[r²SCAN] monoclinic In2Ga2P3As (Cc): energy relative to the Cmm2 order = 6.748 meV/atom
[r²SCAN] tetragonal MoBaO4, (001) biaxial strain, ε = +1.5%: energy relative to the unstrained cell = 2.163 meV/atom, mean in-plane stress, positive in tension = 1.516 GPa
[GGA-PBEsol] monoclinic WScN3 (C2/m): formation energy = -1.0 eV per atom
[HSE06+D3] monoclinic C6H2Cl2O4 (P2_1/c), (001) biaxial strain, ε = -1%: calculated smallest direct gap = 2.028 eV, energy relative to the unstrained cell = 0.304 meV/atom, mean in-plane stress, positive in tension = -0.223 GPa
[r²SCAN] rhombohedral Ru4Ag3 (R-3m), (0001) biaxial strain, ε = +2%: volume = 16 Å³ per atom
[GGA-PBEsol] Sn5STe4 (R-3m), +1% biaxial strain in the (10-10) plane: energy relative to the unstrained cell = 1.337 meV/atom, mean in-plane stress, positive in tension = 0.729 GPa
[GGA-PBEsol] orthorhombic AlNiCeSi3 (Cmcm): formation energy = -0.5 eV per atom
[r²SCAN] triclinic LiSeO4 (P-1): volume = 12 Å³ per atom